{"formula": "4H-SiC", "sg": "P63mc", "case": "carbon–silicon defect pair (C_Si–Si_C), 4H polytype, charge +1, Cs symmetry, local vibrational mode: the 4th highest of 5, mostly of atoms other than the defect's C and Si, in a phonon gap", "xc": "DFT-r2SCAN", "fraction of the mode's kinetic energy on one C atom 1.67 Å from the defect C atom": 0.29, "mode kinetic energy fraction on the larger contributor of 2 nearby C atoms": 0.09, "mode kinetic energy fraction on the defect C": 0.09, "fraction of the mode's kinetic energy on one C atom 1.66 Å from the defect C atom": 0.07, "mode kinetic energy fraction on the smaller contributor of 2 nearby C atoms": 0.06, "fraction of the mode's kinetic energy on one C atom 1.65 Å from the defect C atom": 0.03}
{"formula": "wurtzite GaN", "sg": "P63mc", "case": "magnesium–beryllium defect pair (Mg_Ga–Be_i), charge +1, Cs symmetry, local vibrational mode: the 7th highest of 8, mostly of atoms other than the defect's Be, in a phonon gap", "xc": "DFT-r2SCAN", "fractional contribution to the mode kinetic energy from a Mg neighbour 2.26 Å away from the Be of the defect": 0.29, "mode kinetic energy fraction on the top contributor of 5 nearby Ga atoms": 0.10, "fraction of the mode's kinetic energy on a nearby Ga atom (2nd largest contribution among 5 such atoms)": 0.08, "fraction of the mode's kinetic energy on a nearby Ga atom (3rd largest contribution among 5 such atoms)": 0.08, "fractional contribution of a nearby gallium atom to the kinetic energy of the mode (4th highest of 5 such contributions)": 0.07, "fractional contribution of a nearby gallium atom to the kinetic energy of the mode (5th highest of 5 such contributions)": 0.07}
{"formula": "monoclinic Ga2O3", "case": "beryllium–lithium defect pair (Be_Ga–Li_i), charge 0, at a 4-fold site of Ga, Cs symmetry, local vibrational mode: the highest of 2", "xc": "DFT-r2SCAN", "mode kinetic energy fraction on the defect Be": 0.71, "fraction of the mode's kinetic energy on an O atom 1.55 Å from the defect's Be (larger fraction of 2 such atoms)": 0.13, "fraction of the mode's kinetic energy on an O atom 1.55 Å from the defect's Be (smaller fraction of 2 such atoms)": 0.13}
{"formula": "cubic In2O3", "case": "silicon–titanium defect pair (Si_In–Ti_In), charge +2, C1 symmetry, local vibrational mode: the 3rd highest of 5 found about its light atoms", "xc": "DFT-r2SCAN", "mode kinetic energy fraction on the defect Si": 0.44, "fraction of the mode's kinetic energy on an O atom 1.69 Å from the defect's Si (larger fraction of 2 such atoms)": 0.28, "modal KE fraction (O neighbour, 1.70 Å from defect Si)": 0.10, "fraction of the mode's kinetic energy on an O atom 1.69 Å from the defect's Si (smaller fraction of 2 such atoms)": 0.07, "tilt of the defect Si atom's oscillation direction away from ⟨110⟩ [°]": 16}
{"formula": "monoclinic ZrO2", "case": "carbon–hafnium defect pair (C_O–Hf_Zr), charge +4, at a 3-fold site of O, C1 symmetry, local vibrational mode: the 3rd highest of 3", "xc": "DFT-r2SCAN", "remark": "the structure may be metastable in r2SCAN; may lie within the host's longitudinal optical band", "modal KE fraction (O neighbour, 1.32 Å from defect C)": 0.43, "modal KE fraction (O neighbour, 1.30 Å from defect C)": 0.39, "mode kinetic energy fraction on the defect C": 0.14}
{"formula": "A-La2O3", "case": "germanium–nitrogen defect pair (Ge_La–N_O), charge 0, at a 4-fold site of O, C1 but nearly Cs symmetry, local vibrational mode: the highest of 2 found about its light atoms, mainly a stretch of Ge-N", "xc": "DFT-r2SCAN", "mode kinetic energy fraction on the defect N": 0.85, "fractional contribution to the mode kinetic energy from a Ge neighbour 1.79 Å away from the N of the defect": 0.07, "modal KE fraction (O neighbour, 2.82 Å from defect N)": 0.04, "angle of the mode eigenvector to the crystallographic c axis at the defect's nitrogen atom [°]": 80}
{"formula": "tetragonal SrTiO3", "sg": "I4/mcm", "case": "aluminum–hydrogen defect pair (Al_Ti–H_i), charge 0, C1 but nearly Cs symmetry, local vibrational mode: the 2nd highest of 3, a bend or wag of H across its bond to O", "xc": "DFT-r2SCAN", "remark": "the perfect host has unstable modes in r2SCAN", "mode kinetic energy fraction on the defect H": 0.97, "angle of the mode eigenvector to the crystallographic c axis at the defect's hydrogen atom [°]": 89}